DFT results

We ran DFT (r2SCAN) on one additional F atom incorporated in an amorphous Mo$_{2}$C matrix (in one cell, at the most stable site, with nearby atoms Mo 2.11, Mo 2.12, Mo 2.19, Mo 2.26 Å away, without zero-point energy) (remark: not checked against measurements; a learned potential made the glass) and found that its solution energy per atom at the energetically most favourable site, relative to F$_{2}$(g) is -2.14 eV.
When the gas-phase dissociative ionization e⁻ + AsHMe2 → AsHMe + CH3⁺ + 2 e⁻ is calculated with r2SCAN-D4//ωB97X-D3(BJ) (remark: not checked against measurements), the E$_{th}$ (thermochemical, 0 K) is 12.63 eV.
We ran transition-state theory on rev-vdW-DF2//r2SCAN+rVV10 (no better than guessing on published processes) on the initial uptake of bis(ethylcyclopentadienyl)ruthenium after the inhibitor acetic acid (100 Pa; a layer with a one-molecule gap in each cell wherever it stays, which leaves SiOCH with none) on clean W(110) vs. SiOCH modelled as methylated a-SiO$_{2}$ with 2.8 Si-CH$_{3}$/nm² and 1.4 OH/nm² (precursor at 10 Pa) (remark: this method missed its lab check on sticking probabilities; first steps on ideal surfaces, not a film's selectivity; one patch of a glass that a learned potential made; the limits are for a further step that takes 1 s or no time; the slab may have a lower form; this approach missed its lab check on selectivity; uptake on SiOCH may be too high; uptake on W(110) is rough) and found that its lower bound on the orders of magnitude by which uptake is faster on W(110) than on SiOCH at 150 °C is -2.2 and its upper end of the range of log10(rate on W(110) / rate on SiOCH) for uptake at 150 °C is 0.7.
We ran ωB97M-V//ωB97X-D3(BJ) on the gas-phase dissociative electron attachment e⁻ + nPr → C2H4 + CH3⁻ (parent molecule: propyl radical) (remark: not checked against measurements) and found that its E$_{th}$ (thermochemical, 0 K) is 0.96 eV.
When an O atom (bonded to 1 In, 2 Ga and 1 Zn; 3.29 Å from the defect) at an O vacancy (charge 0; the missing O was bonded to 2 In, 1 Ga and 1 Zn; nearest metals Zn at 1.5 Å, Ga at 1.6 Å, In at 2.3 Å, In at 2.6 Å and Zn at 3.8 Å) in a-InGaZnO$_{4}$ at a low density of 5.53 g/cm³ is calculated with LAK on r2SCAN geometries (remark: such values missed their lab check; a learned potential made the glass; the sign means little, as η is near 1), the oxygen-17 quadrupolar coupling C_Q is -2.62 MHz.
We ran rev-vdW-DF2 on the band of the bend of OH bonded to Si (mixed with the antisymmetric Si-N stretch of NH bonded to two Si; the 2nd highest in wavenumber of 3 such; one mode per cell) on amorphous Si$_{2}$N$_{2}$O at surface coverages of 1.7 nm⁻² for NH$_{2}$, 3.4 nm⁻² for OH and 3.4 nm⁻² for NH (1.2 nm² cell) (remark: not checked against measurements; one small patch, and a learned potential made the glass) and found that its infrared band strength per cell for out-of-plane polarisation is 0.0 km/mol.
When a substitutional sulfur impurity in diamond cubic silicon (Fd$\bar{3}$m) is calculated with DD-RSH-CAM, the no-phonon line energy for electron trapping by the defect in charge state +2 is 0.69 eV.
We ran a collision-limit estimate on ωB97M-V//PBE0-D3(BJ) on the gas-phase reaction Sn(NH2)2 → Sn(NH2) + NH2 (remark: not checked against measurements) and found that its log10 of the upper-bound first-order rate constant (s⁻¹) in the high-pressure limit at 200 °C is -17.5, its log10 of the upper-bound first-order rate constant (s⁻¹) in the high-pressure limit at 300 °C is -11.4 and its log10 of the upper-bound first-order rate constant (s⁻¹) in the high-pressure limit at 400 °C is -7.2.
When a Zr atom (bonded to 7 O at 2.03 to 2.26 Å; 5.4 Å from the defect's centre; 6.3 Å into the orthorhombic Hf0.5Zr0.5O2 from the interface) at interstitial H (charge +1; 2.2 Å into the orthorhombic Hf0.5Zr0.5O2 from the interface) in a stack of (100)-oriented orthorhombic Hf$_{0.5}$Zr$_{0.5}$O$_{2}$ on amorphous SiO$_{2}$ is calculated with r2SCAN ΔSCF on HSE06 geometries (remark: atoms' shifts narrowly missed their lab check; one small model of the interface; the alloy is an ordered stand-in), the core-level Zr 3d binding-energy shift (relative to the mean line inside the orthorhombic Hf0.5Zr0.5O2 without the defect) is 0.14 eV.
When aluminum diffusion by exchange with a vacancy in molybdenum disilicide (MoSi$_{2}$) (I4/mmm) (on Si's site, paired with a vacancy of Si, rich limits set by the pure elements or spontaneous vacancies, ignoring other compounds) is calculated with optB86b-vdW on r2SCAN geometries (remark: the same calculation in r2SCAN missed its lab check; may not be converged with the cell's size; diffusion in real samples may be far faster), the activation energy of diffusion with equilibrium vacancies, Mo-rich is 2.24 eV and the activation energy of diffusion with equilibrium vacancies, Si-rich is 2.93 eV.
We ran CCSD(T)//ωB97X-D3(BJ) on the gas-phase dissociative electron attachment e⁻ + Te(vinyl)2 → Te(vinyl)⁻ + C2H3 (remark: not checked against measurements) and found that its E$_{th}$ (thermochemical, 0 K) is 0.65 eV.
When the (211) TB in C54 TiSi$_{2}$ (with a the shortest axis and c the longest) is calculated with DFT-PBEsol (remark: not checked against measurements), the ideal work of separation is 2.75 J/m².